First-principles data

1. P6/mmm ThNi2(0001) on Fm-3m Cs2PbCl6(111): r2SCAN+rVV10 shortest distance across 3.02 Å, interface dipole -1.90 eV
2. aluminum(111) deposited on indium monosulfide (101): r2SCAN+rVV10 shortest distance across 2.36 Å, interface dipole -0.44 eV
3. Fdd2 Y3Ge5(001) on P4/nmm ThOSe(001): r2SCAN+rVV10 shortest distance across 2.96 Å, interface dipole -0.49 eV
4. P-31c Ti6O(0001) on F-43m BN(111)B: r2SCAN+rVV10 shortest distance across 2.05 Å, interface dipole -0.88 eV
5. Zr$_{3}$Te(110) deposited on BaAgP(11-20): r2SCAN+rVV10 shortest distance across 2.52 Å, interface dipole 0.61 eV
6. tungsten mononitride (10-10) deposited on iron diarsenide (101): r2SCAN+rVV10 shortest distance across 1.92 Å, interface dipole 0.65 eV
7. platinum(111) deposited on titanium disulfide (0001): r2SCAN+rVV10 shortest distance across 2.27 Å, interface dipole -0.16 eV
8. thorium mononitride (100) deposited on iron diarsenide (101): r2SCAN+rVV10 shortest distance across 2.87 Å, interface dipole -2.52 eV
9. nickel diantimonide (010) deposited on Ba$_{5}$Ta$_{4}$O$_{15}$(0001): r2SCAN+rVV10 shortest distance across 2.88 Å, interface dipole 1.41 eV
10. I4/m Nb5Se4(110) on P21/c HfO2(10-1): r2SCAN+rVV10 shortest distance across 2.08 Å, interface dipole 0.43 eV
11. PdGa(100) deposited on silicon(100): r2SCAN+rVV10 shortest distance across 2.34 Å, interface dipole -0.41 eV
12. Ir$_{3}$Si$_{4}$(100) deposited on thallium fluoride (001): r2SCAN+rVV10 shortest distance across 1.64 Å, interface dipole 1.24 eV
13. V$_{3}$Sb(100) deposited on lead sulfide (100): r2SCAN+rVV10 shortest distance across 2.23 Å, interface dipole -0.67 eV
14. ruthenium dioxide (110) deposited on platinum dioxide (110): r2SCAN+rVV10 shortest distance across 1.96 Å, interface dipole -1.72 eV
15. PtSn$_{2}$(110) deposited on lead selenide (100): r2SCAN+rVV10 shortest distance across 2.92 Å, interface dipole 0.11 eV
16. Ccce AuSn4(010) on Fm-3m SrS(100): r2SCAN+rVV10 shortest distance across 2.66 Å, interface dipole 1.21 eV
17. YNi$_{2}$(100) deposited on thallium indium diselenide (110): r2SCAN+rVV10 shortest distance across 2.32 Å, interface dipole -0.88 eV
18. cobalt monosilicide (100) deposited on zinc selenide (110): r2SCAN+rVV10 shortest distance across 2.39 Å, interface dipole -0.35 eV
19. P63/mmc Hf(0001) on I41/amd BaCu2O2(100): r2SCAN+rVV10 shortest distance across 1.98 Å, interface dipole 2.43 eV
20. praseodymium(0001) deposited on CdZnTe$_{2}$(100) [zincblende (110)]: r2SCAN+rVV10 shortest distance across 3.05 Å, interface dipole -0.75 eV
21. Y$_{4}$C$_{5}$(010) deposited on magnesium stannide (110): r2SCAN+rVV10 shortest distance across 2.23 Å, interface dipole -0.66 eV
22. Pm-3m LaSn3(100) on Ibam Ba2ZnAs2(010): r2SCAN+rVV10 shortest distance across 3.29 Å, interface dipole 1.02 eV
23. nickel(100) deposited on zirconium monotelluride (10-10): r2SCAN+rVV10 shortest distance across 2.47 Å, contact potential 0.47 eV
24. ZrIr$_{3}$(100) deposited on silicon(100): r2SCAN+rVV10 shortest distance across 2.33 Å, interface dipole 0.15 eV
25. Pd$_{7}$Se$_{2}$(001) deposited on copper aluminum disulfide (110): r2SCAN+rVV10 shortest distance across 2.32 Å, interface dipole -0.29 eV
26. FeCo(110) deposited on NaMgAs(101): r2SCAN+rVV10 shortest distance across 2.49 Å, interface dipole 1.84 eV
27. Fd-3m HfW2(100) on I-4 ZnAl2Te4(100): r2SCAN+rVV10 shortest distance across 2.53 Å, interface dipole -1.43 eV
28. P6/mmm YCo5(0001) on R-3 MgTiO3(0001): r2SCAN+rVV10 shortest distance across 2.10 Å, interface dipole 1.71 eV
29. TiW(110) [bcc (110)] deposited on barium zinc fluoride (110): r2SCAN+rVV10 shortest distance across 1.92 Å, interface dipole 1.09 eV
30. P-6m2 LiPd(10-10) on C2/m Ga2O3(100): r2SCAN+rVV10 shortest distance across 1.91 Å, interface dipole -1.21 eV
31. tantalum(111) deposited on calcium magnesium nitride (0001): r2SCAN+rVV10 shortest distance across 1.99 Å, interface dipole 2.44 eV
32. diplatinum silicide (112) deposited on ScAuSn(110): r2SCAN+rVV10 shortest distance across 2.55 Å, interface dipole 1.17 eV